Relaxed structures from a DFT study of an In vacancy near the interface of HfO2 on In-terminated InAs(001)

They can include metastable forms and reference structures, such as a clean host or a free molecule. Learned potentials proposed many of the starting structures, and made any amorphous part.

A periodic cell (As40H2Hf42In47O95, charge -2, net moment 1 μB), relaxed in r2SCAN:
226
Lattice="12.2171 0 0 0 12.2171 0 -0.5656 0.4822 28.2393" pbc="T T T"
O 0.852 0.701 0.024
O 2.98 3.508 0.061
In 12.188 9.422 0.083
In 11.974 2.674 0.229
In 6.161 3.307 0.378
In 8.787 7.035 0.36
In 9.28 11.921 0.466
In 2.843 0.084 0.718
In 2.695 6.745 0.835
As 1.788 4.234 1.2
As 7.543 5.043 1.734
As 10.841 7.729 1.729
As 4.609 1.703 1.804
As 7.404 10.745 1.793
As 10.334 1.631 1.893
As 4.544 8.127 1.929
As 1.338 10.676 2.039
In 9.19 9.218 3.189
In 12.042 0.14 3.358
In 6.103 0.18 3.37
In 3.004 3.195 3.362
In 9.048 3.473 3.42
In 5.95 6.385 3.367
In 2.874 9.299 3.662
As 10.819 5.031 4.569
As 1.201 7.542 4.648
As 1.368 1.729 4.831
As 7.582 7.846 4.832
As 7.54 1.797 4.854
As 4.41 4.834 4.864
As 10.511 10.827 4.861
As 4.504 10.951 4.918
In 11.997 3.369 6.246
In 9.146 6.214 6.238
In -0.069 9.213 6.245
In 2.894 0.22 6.388
In 9.028 0.188 6.373
In 5.949 3.279 6.37
In 2.792 6.375 6.351
In 6.042 9.363 6.377
As 10.603 1.727 7.828
As 7.512 4.823 7.836
As 4.453 7.82 7.85
As 1.398 10.801 7.829
As 4.4 1.767 7.902
As 1.34 4.781 7.908
As 10.552 7.798 7.85
As 7.532 10.878 7.944
In 9.049 3.267 9.304
In -0.14 12.329 9.326
In 5.912 0.183 9.374
In 2.864 3.283 9.435
In -0.163 6.334 9.444
In 5.955 6.308 9.4
In 2.933 9.315 9.41
In 9.058 9.274 9.434
As 7.495 1.748 10.784
As 1.317 1.681 10.878
As 10.461 4.818 10.939
As 10.689 10.73 10.933
As 4.367 4.855 10.966
As 7.465 7.796 11.001
As 1.379 7.852 11.019
As 4.461 10.829 10.95
In 9.008 12.3 12.138
In 6.032 3.336 12.304
In 11.963 3.205 12.361
In 2.852 12.362 12.362
In 2.837 6.343 12.612
In 8.953 6.281 12.589
In 5.978 9.332 12.572
In 0.011 9.372 12.731
As 4.516 1.7 13.659
As 10.257 1.706 13.732
As 7.734 10.847 13.881
As 1.259 4.616 14.015
As 7.358 4.708 14.148
As 10.598 7.682 14.165
As 4.317 7.962 14.186
As 1.544 11.068 14.242
In 6.009 12.369 15.11
In 3.086 3.17 15.23
In 11.856 0.432 15.29
In 8.525 2.718 15.483
In 11.515 5.546 15.515
In 5.591 6.095 15.511
In 9.372 9.512 15.608
In 3.243 9.731 15.937
O 11.068 10.809 16.042
O 10.071 4.135 16.149
O 3.911 4.899 16.116
O 5.202 10.812 16.234
O 6.654 1.686 16.478
O 2.741 1.735 16.645
O -0.148 2 16.806
H 8.27 9.328 16.931
O 9.409 1.693 17.197
O 1.561 9.246 17.322
O 10.911 8.338 17.619
O 11.777 5.353 17.724
O 5.599 6.338 17.691
O 8.418 6.52 17.673
Hf -0.281 10.096 17.722
Hf 10.699 3.215 17.833
O 4.117 9.063 17.829
Hf 1.448 1.689 18.04
Hf 3.864 5.292 18.112
Hf 5.679 10.362 18.176
Hf 5.816 1.808 18.288
O 0.792 11.934 18.299
O 4.691 3.37 18.364
Hf 10.23 6.707 18.505
O 7.521 11.394 18.535
O 4.883 12.277 18.512
O 2.269 3.916 18.604
O 10.115 10.899 18.618
O 2.274 6.534 18.714
Hf 9.068 0.492 18.801
Hf 7.07 6.801 19.017
O 6.905 8.878 18.994
Hf 2.56 8.665 19.084
O 0.097 3.075 19.224
O 9.721 4.579 19.172
O 7.528 2.016 19.289
Hf 0.748 5.153 19.464
O 2.576 1.281 19.706
O 10.009 2.112 19.661
O 0.45 9.606 19.681
Hf 8.637 9.952 19.712
O 2.885 10.571 19.786
O 9.006 7.76 19.876
O 11.733 6.851 19.997
O 4.338 5.116 20.116
O 7.203 5.067 20.107
O 4.315 7.887 20.201
O 5.324 10.442 20.25
Hf 3.451 3.223 20.274
Hf 8.439 3.497 20.331
Hf 1.201 11.493 20.397
O 5.015 1.882 20.46
Hf 4.215 12.108 20.471
O 11.714 12.524 20.576
O 8.981 11.837 20.745
O 2.109 4.932 21.044
Hf 11.517 2.373 21.112
O 1.81 7.842 21.146
O 10.202 9.532 21.231
Hf -0.081 8.415 21.275
O -0.321 4.525 21.39
Hf 3.438 6.517 21.473
O 6.844 7.299 21.485
Hf 5.584 8.902 21.505
O 7.656 9.759 21.69
O 2.624 12.165 21.844
O 1.219 2.531 21.853
O 5.777 12.319 21.911
O 9.691 3.227 21.995
O 6.933 3.288 22.049
Hf 8.846 7.957 22.012
O 8.829 5.849 22.075
Hf 10.554 11.506 22.08
O 0.375 10.45 22.167
O 3.718 2.938 22.32
Hf 6.859 5.299 22.361
Hf 5.485 1.943 22.6
O 4.971 5.655 22.605
O 10.82 7.443 22.649
O 11.181 1.163 22.716
Hf 10.534 5.103 22.797
O 4.147 8.111 22.767
Hf 1.386 4.462 22.92
Hf 7.151 11.395 23.146
Hf 2.301 1.438 23.231
O 5.599 10.073 23.263
O 2.738 5.823 23.416
O 9.022 12.268 23.389
O 0.049 5.655 23.817
Hf 9.805 1.948 23.963
O 8.574 8.059 23.973
O 10.803 10.589 24.026
O 4.071 1.041 24.088
O 6.698 1.059 24.07
O 11.087 3.516 24.099
O 1.883 3.159 24.366
O 6.778 5.295 24.397
Hf 0.684 10.567 24.384
O 1.01 12.623 24.353
Hf 4.51 6.081 24.562
Hf 4.227 9.228 24.556
O 9.798 5.731 24.674
O 0.371 8.556 24.689
O 2.714 10.555 24.727
Hf 10.564 7.831 24.81
O 8.372 3.04 24.876
O 7.759 10.547 24.948
O 5.723 7.772 25.061
O 3.182 7.62 25.303
O 10.607 0.953 25.509
Hf 11.541 4.801 25.707
Hf 7.433 8.604 25.696
Hf 9.615 11.204 25.674
O 4.109 4.576 25.792
Hf 6.997 1.812 25.935
Hf 8.248 4.886 25.903
O 9.68 9.13 26.05
O 5.044 10.415 26.035
Hf 3.905 12.215 25.988
O 1.324 5.319 26.12
Hf 1.32 7.353 26.123
Hf 0.295 0.94 26.295
Hf 2.418 3.608 26.331
O 11.493 6.815 26.258
O 0.117 11.077 26.285
O 2.403 1.423 26.504
O 0.197 3.082 26.514
O 8.208 0.49 26.631
O 8.081 6.782 26.582
O 5.275 1.228 26.653
O 6.954 3.608 27.003
O 9.994 4.338 26.959
H 2.808 6.685 27.489
O 6.941 8.949 27.623
O 0.976 8.484 27.728
O 10.062 11.22 27.67
O 3.498 11.478 27.837
In 5.188 10.116 28.231

A periodic cell (As40H2Hf42In47O95, charge -3), relaxed in r2SCAN:
226
Lattice="12.2171 0 0 0 12.2171 0 -0.5656 0.4822 28.2393" pbc="T T T"
O 0.887 0.694 0.024
O 2.792 3.427 0.038
In 5.737 9.64 0.033
In 11.94 2.66 0.211
In 12.153 9.368 0.171
In 8.692 6.934 0.457
In 9.243 11.927 0.53
In 2.879 0.128 0.849
In 2.697 6.688 0.836
As 1.711 4.207 1.242
As 4.685 1.791 1.744
As 7.578 4.897 1.806
As 10.795 7.689 1.752
As 10.359 1.617 1.943
As 4.551 8.067 1.947
As 7.367 10.751 1.861
As 1.352 10.656 2.064
In 9.168 9.197 3.201
In 3.051 3.09 3.337
In 12.061 0.117 3.383
In 5.99 0.235 3.364
In 6.03 6.316 3.351
In 9.104 3.506 3.47
In 2.895 9.271 3.672
As 10.878 4.999 4.696
As 1.21 7.533 4.691
As 1.38 1.707 4.876
As 7.553 1.775 4.862
As 4.406 4.807 4.856
As 7.582 7.824 4.88
As 10.505 10.808 4.884
As 4.525 10.91 4.973
In 5.956 3.263 6.348
In 12.036 3.318 6.317
In 9.151 6.196 6.27
In -0.07 9.207 6.259
In 2.903 0.184 6.402
In 9.012 0.172 6.376
In 2.815 6.335 6.351
In 6.055 9.33 6.417
As 10.596 1.686 7.873
As 4.409 1.752 7.921
As 7.503 4.8 7.866
As 4.453 7.79 7.888
As 10.559 7.789 7.89
As 1.398 10.783 7.87
As 1.365 4.769 7.963
As 7.545 10.856 7.992
In 9.044 3.244 9.315
In 5.915 0.171 9.385
In 5.957 6.286 9.422
In 2.938 9.296 9.426
In -0.14 12.303 9.357
In 2.886 3.263 9.46
In -0.154 6.322 9.464
In 9.068 9.255 9.469
As 7.496 1.731 10.814
As 1.319 1.668 10.903
As 4.37 4.844 11.008
As 10.458 4.802 10.954
As 7.462 7.779 11.035
As 10.693 10.711 10.985
As 4.466 10.814 10.97
As 1.385 7.841 11.052
In 8.988 12.27 12.171
In 6.029 3.313 12.32
In 11.962 3.197 12.369
In 2.862 12.353 12.368
In 2.839 6.332 12.635
In 8.964 6.269 12.596
In 5.992 9.339 12.592
In 0.021 9.358 12.754
As 4.52 1.684 13.677
As 10.249 1.699 13.733
As 7.749 10.819 13.934
As 1.264 4.598 14.026
As 7.355 4.708 14.15
As 10.604 7.665 14.173
As 4.323 7.959 14.191
As 1.543 11.069 14.244
In 6.013 12.355 15.125
In 3.099 3.164 15.245
In 11.84 0.426 15.301
In 8.531 2.735 15.485
In 11.538 5.551 15.521
In 5.603 6.101 15.52
In 9.404 9.447 15.69
In 3.231 9.722 15.947
O 11.08 10.789 16.022
O 10.086 4.144 16.125
O 3.921 4.908 16.089
O 5.156 10.816 16.232
O 6.668 1.698 16.459
O 2.73 1.716 16.632
O -0.148 1.995 16.788
H 8.213 9.288 16.929
O 9.412 1.71 17.167
O 1.559 9.245 17.308
O 10.893 8.339 17.576
O 11.779 5.364 17.701
O 5.599 6.349 17.675
O 8.408 6.531 17.662
Hf -0.277 10.104 17.726
Hf 10.703 3.224 17.826
O 4.112 9.056 17.819
Hf 1.444 1.682 18.037
Hf 3.853 5.299 18.097
Hf 5.658 10.371 18.189
Hf 5.815 1.814 18.282
O 4.69 3.373 18.327
O 0.785 11.932 18.28
Hf 10.218 6.714 18.502
O 7.508 11.401 18.494
O 4.876 12.289 18.508
O 2.268 3.927 18.572
O 10.099 10.883 18.57
O 2.274 6.547 18.701
Hf 9.064 0.49 18.772
Hf 7.064 6.813 19.02
O 6.891 8.893 18.993
O 9.725 4.589 19.145
Hf 2.557 8.675 19.094
O 0.1 3.079 19.199
O 7.533 2.018 19.265
Hf 0.745 5.157 19.456
O 10.012 2.118 19.626
O 2.588 1.303 19.691
O 0.447 9.603 19.668
Hf 8.62 9.962 19.713
O 2.879 10.594 19.761
O 8.996 7.77 19.861
O 11.729 6.862 19.976
O 4.342 5.128 20.076
O 7.207 5.071 20.078
O 4.306 7.926 20.201
Hf 3.453 3.226 20.261
Hf 8.435 3.5 20.314
O 5.316 10.463 20.254
O 5.026 1.896 20.443
Hf 1.192 11.483 20.416
Hf 4.212 12.133 20.481
O 11.718 12.53 20.55
O 8.996 11.845 20.678
O 2.117 4.926 21.007
Hf 11.515 2.375 21.1
O 1.806 7.857 21.126
O 10.196 9.54 21.205
Hf -0.094 8.42 21.278
O -0.319 4.536 21.357
Hf 3.439 6.524 21.446
O 6.836 7.308 21.469
Hf 5.59 8.923 21.524
O 7.649 9.776 21.691
O 1.214 2.53 21.828
O 2.61 12.169 21.832
O 5.764 12.34 21.935
O 9.693 3.24 21.955
O 6.936 3.292 22.031
O 8.826 5.866 22.05
Hf 8.833 7.977 22.024
Hf 10.525 11.517 22.069
O 0.362 10.442 22.153
O 3.708 2.936 22.299
Hf 6.863 5.299 22.359
O 4.961 5.625 22.549
Hf 5.479 1.953 22.628
O 10.811 7.46 22.635
O 11.171 1.165 22.692
Hf 10.526 5.108 22.778
O 4.18 8.075 22.784
Hf 1.382 4.472 22.893
Hf 2.281 1.446 23.244
O 2.712 5.864 23.346
O 5.571 10.086 23.27
Hf 7.114 11.436 23.259
O 8.976 12.311 23.288
O 0.043 5.657 23.782
Hf 9.794 1.943 23.961
O 8.562 8.079 23.976
O 10.761 10.619 24.003
O 4.053 1.041 24.071
O 6.675 1.076 24.118
O 11.069 3.519 24.062
O 1.829 3.163 24.339
O 0.983 12.612 24.334
O 6.768 5.335 24.367
Hf 0.643 10.569 24.387
Hf 4.497 6.114 24.492
O 9.807 5.745 24.644
Hf 4.217 9.236 24.585
O 0.343 8.556 24.685
O 2.677 10.541 24.743
O 8.363 3.047 24.822
Hf 10.549 7.826 24.816
O 7.775 10.572 25.01
O 5.723 7.797 25.085
O 3.159 7.622 25.286
O 10.592 0.952 25.502
O 4.026 4.545 25.565
Hf 11.534 4.796 25.679
Hf 7.439 8.594 25.76
Hf 9.657 11.209 25.765
Hf 8.238 4.881 25.901
Hf 7.007 1.871 26.009
Hf 3.889 12.227 26.019
O 1.305 5.317 26.09
Hf 1.302 7.353 26.133
O 9.693 9.127 26.068
O 5.017 10.411 26.061
Hf 0.302 0.943 26.308
Hf 2.396 3.601 26.316
O 11.485 6.806 26.254
O 0.004 11.079 26.253
O 2.384 1.432 26.426
O 0.161 3.064 26.48
O 5.278 1.216 26.628
O 8.088 6.782 26.602
O 8.233 0.532 26.69
O 9.997 4.331 26.933
O 7.005 3.666 26.957
H 2.764 6.676 27.46
O 0.959 8.474 27.747
O 6.916 8.925 27.67
O 10.044 11.203 27.753
O 3.483 11.516 27.87
In 5.164 4.477 28.219

A periodic cell (As40H2Hf42In47O95, charge +1), relaxed in HSE06:
226
Lattice="12.2171 0 0 0 12.2171 0 -0.5656 0.4822 28.2393" pbc="T T T"
In 11.676 3.099 0.318
In 5.932 3.302 0.296
In 8.564 7.192 0.521
In 9.253 11.825 0.488
In 3.175 5.799 0.714
In 2.854 12.116 0.915
As 7.545 4.831 1.728
As 4.634 7.724 1.777
As 7.246 10.784 1.761
As 10.475 1.466 1.891
As 4.491 1.657 1.904
As 1.158 4.595 1.96
As 1.328 10.47 2.248
In 8.787 8.948 2.933
In 8.963 3.194 3.264
As 12.004 6.18 3.327
In 5.941 0.101 3.439
In 2.861 3.063 3.418
In 6.016 6.161 3.41
In 3.005 8.918 3.443
In 12.03 12.176 3.493
As 10.341 10.518 4.659
As 10.692 4.642 4.792
As 1.378 1.511 4.926
As 7.534 1.625 4.884
As 4.414 4.625 4.866
As 1.314 7.39 4.879
As 7.541 7.678 4.896
As 4.45 10.656 4.895
In 11.969 9.134 6.249
In 9.002 12.149 6.311
In -0.091 3.073 6.435
In 5.947 3.103 6.396
In 9.089 6.155 6.36
In 6.016 9.207 6.43
In 2.92 12.18 6.409
In 2.909 6.022 6.496
As 10.528 1.506 7.829
As 1.342 10.615 7.817
As 4.388 1.583 7.903
As 7.488 4.666 7.862
As 4.423 7.675 7.893
As 10.551 7.67 7.924
As 1.324 4.62 8.033
As 7.517 10.723 7.972
In 9.031 3.111 9.325
In -0.159 12.175 9.346
In 5.953 6.186 9.441
In 2.897 9.18 9.438
In 5.918 12.275 9.406
In 2.892 3.098 9.496
In -0.171 6.222 9.54
In 9.039 9.162 9.501
As 7.482 1.627 10.815
As 1.289 1.541 10.888
As 10.429 4.691 10.947
As 4.439 10.714 10.942
As 4.353 4.746 10.982
As 7.443 7.689 11.033
As 10.671 10.624 10.977
As 1.365 7.759 11.062
In 8.984 12.19 12.197
In 6.016 3.228 12.314
In 11.963 3.109 12.365
In 2.861 12.265 12.369
In 8.957 6.198 12.605
In 2.842 6.264 12.638
In 5.98 9.274 12.594
In 0.009 9.295 12.773
As 4.498 1.623 13.66
As 10.242 1.645 13.726
As 7.72 10.756 13.935
As 1.262 4.54 13.987
As 7.336 4.652 14.116
As 10.59 7.62 14.161
As 4.31 7.913 14.175
As 1.524 11.018 14.233
In 6.015 12.338 15.127
In 3.115 3.149 15.223
In 11.845 0.421 15.314
In 8.557 2.739 15.476
In 11.564 5.526 15.499
In 5.604 6.066 15.497
In 9.437 9.423 15.703
In 3.238 9.711 15.948
O 11.094 10.783 16.005
O 10.111 4.143 16.098
O 3.925 4.888 16.067
O 5.129 10.83 16.232
O 6.664 1.69 16.436
O 2.718 1.739 16.618
O -0.155 1.986 16.802
H 8.235 9.297 16.927
O 9.403 1.761 17.172
O 1.572 9.28 17.308
O 5.619 6.341 17.638
O 8.423 6.552 17.644
O 10.895 8.371 17.568
O 11.785 5.385 17.68
Hf -0.267 10.127 17.726
Hf 10.711 3.256 17.826
O 4.114 9.081 17.82
Hf 1.452 1.721 18.033
Hf 3.863 5.315 18.073
Hf 5.655 10.4 18.192
Hf 5.828 1.841 18.266
O 4.691 3.392 18.334
O 0.799 11.964 18.291
Hf 10.228 6.735 18.482
O 7.517 11.42 18.466
O 4.891 12.324 18.522
O 2.278 3.95 18.568
O 10.106 10.927 18.553
O 2.29 6.568 18.694
Hf 9.056 0.526 18.759
Hf 7.079 6.837 18.99
O 6.893 8.913 18.978
O 9.731 4.614 19.138
Hf 2.564 8.716 19.097
O 0.102 3.131 19.213
O 7.538 2.062 19.258
Hf 0.771 5.204 19.442
O 10.012 2.151 19.639
O 2.581 1.334 19.701
O 0.469 9.646 19.661
Hf 8.631 9.986 19.676
O 8.997 7.786 19.844
O 2.9 10.625 19.797
O 11.741 6.889 19.954
O 7.226 5.108 20.093
O 4.343 5.166 20.057
Hf 3.472 3.267 20.244
O 4.309 7.969 20.209
Hf 8.456 3.53 20.315
O 5.346 10.51 20.261
Hf 1.208 11.547 20.386
O 5.036 1.937 20.455
Hf 4.23 12.171 20.49
O 11.727 0.375 20.562
O 8.979 11.86 20.647
O 2.125 4.941 21.004
Hf 11.526 2.416 21.11
O 1.806 7.881 21.106
Hf -0.094 8.446 21.244
O 10.205 9.56 21.171
O -0.31 4.591 21.425
Hf 3.442 6.556 21.425
O 6.859 7.342 21.46
Hf 5.605 8.954 21.513
O 7.664 9.802 21.693
O 2.617 12.238 21.85
O 1.201 2.588 21.883
O 9.712 3.278 21.993
Hf 8.852 8.003 21.993
Hf 10.499 11.571 22.024
O 5.765 12.403 21.963
O 6.968 3.335 22.054
O 8.853 5.89 22.069
O 0.355 10.503 22.119
O 3.711 2.958 22.309
Hf 6.88 5.358 22.321
O 4.977 5.659 22.539
Hf 5.502 2.019 22.627
O 10.825 7.468 22.626
O 11.174 1.204 22.713
Hf 10.536 5.143 22.836
O 4.209 8.086 22.799
Hf 1.385 4.526 22.902
Hf 2.317 1.519 23.229
O 5.558 10.139 23.232
Hf 7.125 11.459 23.224
O 8.95 12.398 23.233
O 2.705 5.929 23.325
Hf 9.767 2.006 23.928
O 0.055 5.675 23.877
O 10.692 10.629 23.907
O 8.572 8.083 23.958
O 4.073 1.122 24.133
O 6.683 1.133 24.155
O 11.056 3.563 24.171
Hf 0.622 10.623 24.25
O 1.053 0.478 24.382
O 1.81 3.248 24.41
O 6.849 5.435 24.363
Hf 4.494 6.265 24.431
O 0.315 8.63 24.609
Hf 4.191 9.343 24.553
O 9.802 5.787 24.722
O 2.601 10.55 24.669
Hf 10.56 7.874 24.789
O 8.397 3.105 24.975
O 7.801 10.616 24.967
O 5.721 7.907 25.075
O 3.153 7.711 25.276
O 10.571 1.041 25.488
O 4.131 4.639 25.471
Hf 11.571 4.862 25.746
Hf 7.48 8.659 25.692
Hf 9.736 11.229 25.729
Hf 8.17 5.011 25.901
Hf 7.052 1.88 26.004
O 9.662 9.146 26.031
O 4.962 10.586 25.997
O -0.212 11.183 26.026
Hf 3.914 12.433 26.043
Hf 1.271 7.545 26.14
Hf 0.325 1.144 26.198
O 11.515 6.875 26.248
Hf 2.574 3.796 26.309
O 1.324 5.375 26.305
O 2.445 1.661 26.489
O 8.249 0.525 26.715
O 8.043 6.864 26.734
O 5.291 1.375 26.767
O 0.1 3.127 26.833
O 6.873 3.715 26.993
O 9.985 4.53 27.056
H 2.746 7.08 27.422
O 0.943 8.85 27.496
O 6.861 9.066 27.588
O 10.065 11.091 27.793
O 3.473 11.516 27.853
O 0.502 0.484 28.028
O 3.397 4.432 28.11
In 5.106 10.134 28.145
In -0.123 10.517 28.066

A periodic cell (As40H2Hf42In47O95, charge +1), relaxed in HSE06:
226
Lattice="12.2171 0 0 0 12.2171 0 -0.5656 0.4822 28.2393" pbc="T T T"
In 11.73 3.188 0.334
In 5.913 3.307 0.255
In 8.56 7.186 0.534
In 9.316 11.878 0.482
In 2.631 6.794 0.836
In 2.882 12.156 0.891
As 7.476 4.872 1.707
As 7.295 10.872 1.772
As 10.485 1.558 1.882
As 4.496 1.685 1.925
As 1.134 4.843 1.937
As 4.619 8.031 1.882
As 1.333 10.539 2.262
In 8.793 8.984 2.928
In 2.854 3.194 3.321
In 8.93 3.267 3.254
In 5.913 6.208 3.353
As 11.923 6.272 3.39
In 5.932 0.154 3.465
In 12.005 12.248 3.488
In 3.003 9.125 3.62
As 10.329 10.575 4.661
As 10.637 4.7 4.823
As 1.369 1.623 4.865
As 7.53 1.689 4.89
As 4.375 4.685 4.864
As 1.286 7.474 4.914
As 7.473 7.718 4.852
As 4.471 10.796 5.025
In 11.942 9.205 6.276
In 8.99 12.203 6.315
In 2.872 0.11 6.437
In -0.114 3.12 6.425
In 5.928 3.166 6.386
In 9.022 6.222 6.354
In 2.873 6.077 6.504
In 6.018 9.236 6.463
As 10.517 1.553 7.833
As 1.327 10.695 7.818
As 4.376 1.672 7.93
As 7.457 4.719 7.872
As 4.401 7.714 7.904
As 10.511 7.72 7.919
As 1.296 4.663 8.035
As 7.513 10.772 7.984
In 9.011 3.156 9.319
In 2.875 9.236 9.432
In -0.182 12.222 9.361
In 5.894 12.318 9.405
In 2.866 3.162 9.519
In 5.924 6.224 9.456
In 12.011 6.265 9.532
In 9.023 9.205 9.515
As 7.468 1.665 10.809
As 1.275 1.581 10.898
As 10.412 4.723 10.947
As 4.424 10.749 10.943
As 4.337 4.786 11.007
As 7.428 7.721 11.038
As 1.347 7.795 11.049
As 10.66 10.658 10.988
In 8.964 12.223 12.193
In 6.005 3.255 12.32
In 11.943 3.141 12.371
In 2.842 12.293 12.371
In 8.939 6.221 12.607
In 2.816 6.3 12.641
In 5.962 9.298 12.594
In -0.003 9.317 12.774
As 4.491 1.639 13.658
As 10.232 1.66 13.729
As 7.707 10.779 13.929
As 1.25 4.564 13.99
As 7.331 4.667 14.123
As 10.582 7.632 14.158
As 4.302 7.927 14.177
As 1.519 11.029 14.234
In 5.997 12.344 15.129
In 3.101 3.158 15.217
In 11.833 0.416 15.306
In 8.543 2.739 15.48
In 11.548 5.534 15.501
In 5.592 6.073 15.502
In 9.417 9.435 15.685
In 3.236 9.709 15.948
O 11.084 10.776 15.999
O 10.103 4.14 16.097
O 3.92 4.887 16.067
O 5.125 10.826 16.232
O 6.659 1.689 16.437
O 2.706 1.733 16.598
O -0.163 1.972 16.794
H 8.226 9.285 16.914
O 9.396 1.75 17.17
O 1.575 9.266 17.3
O 5.618 6.327 17.644
O 8.422 6.541 17.647
O 10.899 8.354 17.569
O 11.782 5.376 17.677
Hf -0.271 10.11 17.714
Hf 10.706 3.243 17.818
O 4.123 9.06 17.814
Hf 1.449 1.708 18.022
Hf 3.867 5.292 18.08
Hf 5.66 10.382 18.19
Hf 5.827 1.825 18.27
O 4.685 3.369 18.332
O 0.797 11.948 18.278
Hf 10.227 6.722 18.484
O 10.107 10.908 18.549
O 7.52 11.405 18.471
O 4.898 12.304 18.521
O 2.274 3.928 18.566
O 2.293 6.549 18.69
Hf 9.06 0.509 18.758
Hf 7.08 6.825 18.993
O 6.903 8.899 18.973
O 9.73 4.597 19.136
Hf 2.571 8.694 19.087
O 0.098 3.113 19.198
O 7.539 2.042 19.261
Hf 0.77 5.184 19.434
O 10.016 2.132 19.635
O 0.47 9.629 19.649
O 2.584 1.3 19.681
Hf 8.635 9.972 19.68
O 9.003 7.776 19.85
O 2.907 10.601 19.781
O 11.742 6.866 19.955
O 4.338 5.135 20.062
O 7.231 5.095 20.096
O 4.321 7.947 20.21
Hf 3.453 3.239 20.252
Hf 8.457 3.51 20.312
O 5.351 10.484 20.26
Hf 1.218 11.528 20.367
O 5.027 1.916 20.457
Hf 4.236 12.147 20.487
O 8.994 11.846 20.649
O 11.732 12.562 20.561
O 2.121 4.936 20.997
Hf 11.531 2.396 21.098
O 1.813 7.87 21.098
Hf -0.087 8.431 21.231
O 10.212 9.548 21.174
O -0.308 4.558 21.417
Hf 3.444 6.538 21.424
O 6.869 7.333 21.466
Hf 5.608 8.935 21.52
O 7.67 9.789 21.698
O 1.23 2.562 21.822
O 2.621 12.207 21.834
O 6.968 3.319 22.048
O 9.71 3.257 21.988
Hf 8.863 7.995 22.002
Hf 10.519 11.547 22.025
O 5.781 12.38 21.955
O 8.863 5.884 22.067
O 0.373 10.468 22.12
O 3.713 2.949 22.309
Hf 6.891 5.341 22.315
O 4.989 5.653 22.527
Hf 5.501 1.998 22.619
O 10.842 7.472 22.636
O 11.183 1.193 22.705
Hf 10.538 5.117 22.824
O 4.205 8.077 22.808
Hf 1.394 4.501 22.891
Hf 2.305 1.496 23.215
O 5.572 10.119 23.245
Hf 7.136 11.442 23.225
O 8.973 12.358 23.241
O 2.71 5.913 23.323
Hf 9.773 1.971 23.929
O 0.054 5.654 23.851
O 10.732 10.602 23.926
O 8.592 8.071 23.969
O 4.074 1.088 24.097
O 6.7 1.117 24.142
O 11.055 3.535 24.159
Hf 0.655 10.592 24.25
O 1.037 0.428 24.355
O 1.77 3.185 24.362
O 6.856 5.418 24.359
Hf 4.518 6.221 24.426
Hf 4.221 9.307 24.568
O 9.814 5.769 24.714
O 0.36 8.598 24.679
O 2.637 10.534 24.704
Hf 10.581 7.847 24.796
O 8.413 3.085 24.967
O 7.826 10.594 24.975
O 5.742 7.881 25.079
O 3.179 7.67 25.323
O 4.149 4.584 25.402
O 10.598 0.99 25.477
Hf 11.581 4.822 25.719
Hf 7.494 8.634 25.704
Hf 9.751 11.195 25.732
Hf 8.185 4.989 25.9
Hf 7.058 1.859 26
O 9.69 9.119 26.046
O 4.999 10.563 25.997
Hf 3.911 12.386 26.001
Hf 1.314 7.427 26.122
O -0.144 11.109 26.065
Hf 0.346 1.124 26.196
O 1.344 5.345 26.194
Hf 2.598 3.745 26.297
O 11.537 6.835 26.25
O 2.435 1.588 26.426
O 8.272 0.512 26.707
O 5.3 1.319 26.727
O 8.054 6.846 26.738
O 0.123 3.116 26.834
O 6.898 3.69 26.988
O 9.999 4.518 27.042
H 2.688 6.677 27.541
O 6.869 9.06 27.599
O 0.984 8.634 27.717
O 10.093 11.085 27.803
O 3.466 11.506 27.834
O 0.507 0.48 28.032
O 3.413 4.137 28.008
In -0.096 10.503 28.093
In 5.178 10.231 28.153
